formula & space group & case & theory & remark & result \\
\hline
surface reaction CNH$_2$_ads → CNH_ads + H_ads on HfN(100), Hf/N termination & - & - & optB88-vdW//rev-vdW-DF2 & not checked against measurements; the program warned about an electronic state & reaction energy (each species adsorbed separately) -1.08 eV \\
free-standing ZrO$_2$ slab (parent phase: polar orthorhombic Pca21, orientation: (101), cation layers: 8) & - & 37 Å² surface cell with NH occupying 3 of the O sites on each side, polar along [001], faces identified by polarization as cut & HSE06 on r2SCAN+rVV10 geometries & not checked against measurements; the film left that phase as it relaxed, and what it became depends on the search; sensitive to the arrangement of H & vacuum level at the polarization's positive face minus that at its negative face 0.00 eV \\
zinc-blende SiC (3C, F-43m) with 3.7% Sb substitution on the C sublattice (1.8×10²¹ dopants/cm³) & - & neutral dopants in a periodic supercell, undoped r2SCAN lattice parameters, without SOC & TASK on r2SCAN geometries & the same calculation in HSE06 missed its lab check & optical effective mass of the electrons 0.357 m_e; unscreened plasma energy 2.63 eV \\
amorphous In-Ga-Zn oxide (In:Ga:Zn = 3:1:2) & - & In atom (bonded to 6 O; 3.86 Å from the defect) at interstitial H (charge +1; as a hydroxyl; nearest metals Zn at 2.2 Å, Ga at 2.5 Å, In at 2.6 Å, In at 2.9 Å and In at 2.9 Å) & HSE06 on r2SCAN geometries & such values missed their lab check, which had only other elements; a learned potential made the glass & quadrupole coupling C_Q of ¹¹⁵In -192 MHz \\
diamond cubic silicon & Fd$\bar{3}$m & Hf in an interstitial position, total magnetization (μB): 2 for q = +2, 3 for q = +1 & HISS & the spin is unsure; such values missed their lab check & vertical emission energy if radiative (electron capture at charge +2) 0.80 eV; vertical photoionization energy (electron release from charge +1) 0.97 eV; vertical emission energy if radiative (hole capture at charge +1) 0.45 eV; vertical photoionization energy (hole release from charge +2) 0.62 eV \\
otherwise clean Ge(001)-2×1 & - & reaction SiH2* → SiH* + H* (decomposition of an adsorbed fragment; the group's H moves to a surface Ge atom that is bonded to its site) bridging neighbouring atoms of two dimers in one row (Ge and Ge), 2.56 nm² cell & RPBE//r2SCAN+rVV10 & r2SCAN+rVV10 missed its lab check on barriers & activation barrier 1.13 eV; reverse barrier 0.64 eV \\
gas-phase reaction Y(NHtBu)3 → Y(NHtBu)2 + NHtBu & - & - & CCSD(T)//PBE0-D3(BJ) & not checked against measurements & bond dissociation enthalpy at 298 K 388.0 kJ/mol \\
hydroxylated monoclinic HfO2(-111), with 2.3 terminal OH and 2.3 bridging OH per nm² & - & C atom (in C3H8HfN; bonded to 3 H and C) of the adsorbed product of the step O-H* + (O)2Hf(NEtMe)2* → (O)3Hf(NEtMe)* + HNEtMe (earlier: Hf(NEtMe)4 binds at O-H and loses NEtMe as HNEtMe, then the grafted group loses NEtMe as HNEtMe to another O-H), coverage 0.76 per nm² & PBEsol ΔSCF on r2SCAN+rVV10 geometries & not checked against measurements; the product may have lower forms & core-level C 1s binding-energy shift (relative to C bonded to 3 H and C in gaseous Hf(NEtMe)4) -0.06 eV \\
Yb-doped polar orthorhombic HfO$_2$ (Pca2₁) with Yb on 12.5% of cation sites and charge-compensating vacancies on 3.12% of O sites & - & cell and ions relaxed to zero stress, single Hf$_{28}$Yb$_4$O$_{62}$ SQS cell, single-domain state, 1 along the long axis, 3 along P measured from the fluorite phase & r2SCAN meta-GGA & not checked against measurements & elastic constant C11 348 GPa; elastic constant C22 389 GPa; elastic constant C33 395 GPa; elastic constant C23 132 GPa; elastic constant C13 111 GPa; elastic constant C12 143 GPa \\
InGaZnO$_4$ in a low-density amorphous state at 5.24 g/cm³ & - & Ga atom (bonded to 4 O; 3.95 Å from the defect) at interstitial H (charge +1; as a hydroxyl; nearest metals Zn at 2.4 Å, In at 2.6 Å, In at 2.9 Å, In at 3.1 Å and Ga at 3.2 Å) & r2SCAN meta-GGA & not checked against measurements; a learned potential made the glass; without the cell's charged background, about 0.2 eV higher per unit of positive charge; with the core hole its sign may differ & initial-state Ga 1s binding-energy shift (relative to its element's mean in the defect-free film) 0.15 eV; initial-state Ga 1s binding-energy shift (relative to the same atom without the defect) 0.07 eV \\
gas-phase reaction Ge(OEt)2 → GeH(OEt) + MeCHO & - & - & ωB97M(2)//PBE0-D3(BJ) & not checked against measurements & reaction enthalpy at 298 K 172.3 kJ/mol \\
amorphous InGaZnO_x (In/Ga/Zn molar ratio 4/1/1) & - & O atom (bonded to 2 In and 1 Zn; 3.66 Å from the defect) at interstitial H (charge -1; as a hydroxyl; nearest metals Ga at 2.4 Å, In at 2.6 Å, In at 2.7 Å, In at 2.8 Å and In at 3.2 Å) & LAK on r2SCAN geometries & such values missed their lab check; a learned potential made the glass; metals trap two of the electrons, and in HSE06 such forms are almost never as stable as charge +1; includes a lasting rearrangement of the glass & quadrupole coupling C_Q of ¹⁷O 3.53 MHz \\
*Al(CH$_3$)$_3$ + *ScBr$_3$ → *Al(CH$_3$)$_3$Br + *ScBr$_2$ on the mixed Al/Sc-terminated Al$_3$Sc(111) surface & - & - & harmonic transition-state theory on optB88-vdW//rev-vdW-DF2 & the same calculation in rev-vdW-DF2 missed its lab check on barriers; the saddle is only one stage's, and another may be higher; DFT didn't follow the whole path & log10 of the forward rate constant in s⁻¹ (200 °C, per site at unit coverages) 2.7; log10 of the forward rate constant in s⁻¹ (300 °C, per site at unit coverages) 4.7; log10 of the forward rate constant in s⁻¹ (400 °C, per site at unit coverages) 6.2 \\
pair of neutral Mn and Ba atoms in vacuum & - & lowest electronic state found, classical scattering, repulsive part of the potential, vs. center-of-mass energy & scalar-relativistic r2SCAN & not checked against measurements & momentum-transfer cross section (at 100 eV) 4.30 Å²; momentum-transfer cross section (at 300 eV) 2.73 Å²; momentum-transfer cross section (at 1000 eV) 1.50 Å²; momentum-transfer cross section (at 3000 eV) 0.793 Å² \\
gas-phase insertion TiCpCl3 + SiH2 → Ti(SiH2Cl)CpCl2 & - & - & ωB97X-D3(BJ) & - & reaction entropy at 298 K and 1 bar -169.1 J/(mol K); zero-point contribution to the reaction enthalpy 16.4 kJ/mol \\
bare platinum(111) & - & reaction Ru(dmbd)(CO)3 → C9H9O3Ru* + H* (by C-H scission; Ru(dmbd)(CO)3 = tricarbonyl(2,3-dimethylbutadiene)ruthenium), 1.07 nm² surface unit cell & r2SCAN+rVV10 & its electronic state is in doubt & Bader charge of the reacting C atom at the transition state -0.16 e; Bader charge of the reacting H atom at the transition state 0.06 e \\